{"compound": "near-interface Si dangling bond (3 × C back bonds) with CH3 added, SiO2 on polar 4H-SiC faces", "system": "0.8 Å into the 4H-SiC from interface 1, the Si face, (0001), of 4H-SiC against SiO2", "method": "HISS", "remark": "one site in one model; the site was built around H, so may be tight; a lower structure may be missing; its depth differs with its charge; not checked against measurements", "passivation reaction energy (negative if exothermic) exchanging atoms with graphite and H2 molecules (Fermi level at mid-gap of 4H-SiC) [eV]": -0.51, "passivation reaction energy (negative if exothermic) from CH4, releasing 1/2 H2, Fermi level at mid-gap of 4H-SiC [eV]": 0.95}